Computed values

Compound & Functional & Remark & Formation energy when neutral (from α-Sn and bcc Mo) [eV] \\
\hline
Sn substituting for Mo in free-standing monolayer 2H-MoTe$_{2}$ & HSE06 & not checked against measurements & 3.33 \\